Computed values

compound; symmetry; system; expt.; method; calculated energy band gap [eV]
Hf2Se3S; -; sheet, +1.6% uniaxial strain along a shortest lattice vector, other dimensions held; -; PBE; 0.75
TiNbRu4Al2; R-3m; -0.5% biaxial strain in the (0001) plane; -; r2SCAN+rVV10; 0.00
Sn₄InAgAu₂; P2/m, No. 10; -; -; rev-vdW-DF2; 0.00
B3 AlP; -; (110)-plane biaxial strain: +2.4%; unstrained AlP (F-43m): band gap = 2.45 eV (300 K); GW (G₀W₀@PBE); 2.18
In2AuCl3; P-3m1; -; -; HSE06; 1.79
chalcopyrite BeGeP₂; -; -; -; PBEsol; 0.75
Mg2CdZnO4; P4/mmm; -; -; revTPSS; 0.18
TiSiC₂; P6₃mc, No. 186; uniaxial strain ∥ [0001]: -1.5%; -; LDA; 1.14